DFT results

Formula & Space group & Functional & Remark & Magnetic moment [μ_B/atom] \\
\hline
SrSCl & Immm & r²SCAN & - & 0.00 \\
magnesium peroxide & Pa-3 & r2SCAN+rVV10 & - & 0.00 \\
cadmium tin nitride & Pmc2₁ & r²SCAN & - & 0.00 \\
BaHf₄Se₈ & R-3m & r²SCAN & - & 0.00 \\
LaNi₄B & P6/mmm & r²SCAN & - & 0.00 \\
Cd2ZnSe3 & Cc & r2SCAN+rVV10 & - & 0.00 \\
Ag₂OsBr₆ & R-3 & r2SCAN+rVV10 & - & 0.00 \\
uranium nitride bromide & R-3m & r2SCAN+D4 & the magnetic order is undecided & 0.67 \\